Calculations on the (11-20) surface of Li4Cl3Br [R-3m] (9.3 Å film) with PBE yield a specific surface energy of 0.3 J m⁻².
With LDA, we obtain for hafnium-site scandium (site 3 of 3) in NiCo4Hf5 [No. 123] (20% Sc) (remark: doubtful) a density of electronic states g(E) within roughly 0.4 eV on either side of the Fermi level of 0.919 states/eV per atom, a net spin magnetic moment per cell of 0.000 μ_B and a highest spin moment of any atom of 0.000 μ_B.
With r2SCAN+D3(BJ), we obtain for a freestanding sheet of ordered AlTe0.5Se0.5 [No. 160] (2 layers) a calculated minimum direct energy gap of 2.345 eV.
Calculations on a (0001) slab of phenacite-type Ge3N4 (6.1 Å film) with PBE0@PBE yield an E_vac − E_CBM of 4.2 eV.